rhombohedral ordered Zr0.8Ti0.2O2 (R-3m, rhombohedral)
functional: SevenNet-l3i5 (machine-learned potential)
V/N: 11.0 Å3/atom

cubic ordered Sn0.25Si0.75C (P-43m, cubic), -2.4% uniaxial strain along [111]
functional: DFT-LDA
strain energy: 9.335 meV atom⁻¹
uniaxial stress σ (positive in tension): -11.06 GPa

orthorhombic TiScN2 (Pmmn, orthorhombic)
functional: DFT (PBE)
calculated density: 4.814 g/cm³
mean NN distance: 2.148 Å
lattice constant a: 3.077 Å
b: 4.378 Å
c: 6.190 Å
average nearest-neighbor distance at the 6-coordinate Ti site: 2.155 Å

trigonal Al3BN4 (P3m1, trigonal)
functional: HSE06@PBE
calculated lowest direct band-gap energy E_dir: 5.919 eV